DFT-r2SCAN gives CaYAlGeO6 (Ibca) an E$_{form}$ of -3.07 eV atom⁻¹.
DFT-r2SCAN gives Ca$_{7}$Bi$_{2}$SiO$_{6}$ (Cmcm) an E$_{form}$ of -2.58 eV atom⁻¹.
DFT-r2SCAN gives YRu2P2 (I4/mmm) an E$_{form}$ of -1.13 eV atom⁻¹.
r²SCAN+rVV10 gives K$_{3}$Y$_{3}$AgMg$_{3}$CdAlSe$_{5}$S$_{7}$ (P1) an E$_{form}$ of -1.65 eV atom⁻¹.
r²SCAN+rVV10 predicts that In$_{4}$Al$_{3}$N$_{7}$ (P3) has an E$_{form}$ of -0.78 eV atom⁻¹.
DFT-r2SCAN gives FeNiSb (F$\bar{4}$3m) an E$_{form}$ of -0.06 eV atom⁻¹.
DFT-r2SCAN gives SrHfSb$_{2}$ (R$\bar{3}$m) an E$_{form}$ of -0.93 eV atom⁻¹.
DFT-HSE06 gives Zn6Ti13O32 (R3) an E$_{form}$ of -2.79 eV atom⁻¹.
DFT-r2SCAN predicts that Pb2GeO6 (P321) has an E$_{form}$ of -1.25 eV atom⁻¹.
r²SCAN+U gives PbCo$_{6}$F$_{14}$ (R$\bar{3}$) an E$_{form}$ of -2.30 eV atom⁻¹.
DFT-PBEsol gives Ba3TiO5 (I4/mcm) an E$_{form}$ of -2.99 eV atom⁻¹.
DFT-PBEsol gives Na$_{2}$Ti$_{5}$O$_{11}$ (C2/m) an E$_{form}$ of -2.92 eV atom⁻¹.